Within r2SCAN+rVV10, the etch step (*N)2(*NH)SiF + HF(g) → (*N)2SiF2···*NH2 (HF adding across the Si-N back bond (to *NH)) on amorphous Si3N4 with 4.3 F and 4.3 NH per nm² (at the Si that starts bonded to F at 1.59, N at 1.69, N at 1.80 and N at 1.84 Å, 1.16 nm² cell) (remark: one patch of a glass that a learned potential made; one site of one small amorphous model; the surface is metastable, as it has a lower form) is found to have a Si-F distance at the transition state (a bond that the reaction forms) of 2.05 Å, a N-H distance at the transition state (a bond that the reaction forms) of 1.26 Å, a F-H distance at the transition state (a bond that the reaction breaks) of 1.18 Å and a lower bound on the transition state's imaginary frequency of 959 cm-1. An O atom (bonded to 3 Ga; 3.17 Å from the defect) at interstitial H (charge +1; as a hydroxyl; nearest metals Ga at 2.6 Å, Ga at 2.6 Å, In at 2.7 Å, Zn at 2.8 Å and Ga at 2.8 Å) in amorphous mixed oxide of indium, gallium and zinc in the atomic proportions 2:3:1 was studied in r2SCAN (remark: not checked against measurements; a learned potential made the glass; includes a lasting rearrangement of the glass; without the cell's charged background, about 0.2 eV higher per unit of positive charge; with the core hole its sign may differ), where its initial-state O 1s binding-energy shift (relative to its element's mean in the defect-free film) equals 0.38 eV and its initial-state O 1s binding-energy shift (relative to the same atom without the defect) equals -0.17 eV. germanium-doped R3m InGaZnO₄ with a dopant concentration of 3.1×10²¹ cm⁻³ (25% of the zinc sites) (gallium and zinc occupying different crystal layers, neutral dopant superlattice, r2SCAN cell parameters of the undoped host, site symmetry m (C_s), SOC excluded) was studied in r2SCAN (remark: not checked against measurements; the host is distorted throughout the cell; the valence band edge is ill-defined), where its computed mean energy of the Ge s level in the gap (above the valence band edge) equals 1.55 eV, its computed bottom of the Ge s level in the gap (above the valence band edge) equals 1.27 eV, its computed top of the Ge s level in the gap (above the valence band edge) equals 1.70 eV, its filling of the Ge s level in the gap equals 100 % and its share on Ge of the Ge s level in the gap equals 32 %. Within HSE06, Ta on the Al site (Ta(Al)) in sapphire (alumina) (spin state with total moment 3 μB for defect charge -1 and 2 μB for defect charge -2) (remark: one vibration describes it poorly; such values missed their lab check) is found to have a Huang Rhys factor (charge -1, from the geometry of charge -2) of 49, an effective phonon energy (charge -1, along the -1/-2 configuration coordinate) of 45 meV, an effective phonon energy (charge -2, along the -1/-2 configuration coordinate) of 49 meV and an emission width at 0 K (hole capture at charge -2) of 0.59 eV.